When KPaN2 in No. 166 is calculated with r²SCAN, the −ΔE for reaction with Mg(s) is 0.77 eV per Mg atom and the mass of Mg taken up in step 1 relative to initial sample mass is 5.0 %. When ScNbBC in No. 63 is calculated with r²SCAN (remark: the crystal is unstable), the −ΔE for reaction with Mg(s) is 0.11 eV per Mg atom. We ran r²SCAN on Y2C3 in I-43d (remark: the crystal is unstable) and found that its −ΔE for reaction with Mg(s) is 0.07 eV per Mg atom. When TmNi2RuBe2 in No. 65 is calculated with r²SCAN (remark: the crystal is unstable), the −ΔE for reaction with Mg(s) is 0.45 eV per Mg atom. When MgTi3N in No. 221 is calculated with r²SCAN, the −ΔE for reaction with Mg(s) is 0.00 eV per Mg atom and the mass of Mg taken up in step 1 relative to initial sample mass is 0.0 %. We ran r2SCAN+rVV10 on Ba2LaN2Br in No. 164 (remark: the crystal is unstable) and found that its −ΔE for reaction with Mg(s) is 0.35 eV per Mg atom. When Hf10NiSnSb4 in No. 97 is calculated with r²SCAN (remark: the crystal is unstable), the −ΔE for reaction with Mg(s) is 0.54 eV per Mg atom. We ran r²SCAN on D022 NbAl3 in I4/mmm and found that its −ΔE for reaction with Mg(s) is 0.00 eV per Mg atom and its mass of Mg taken up in step 1 relative to initial sample mass is 0.0 %.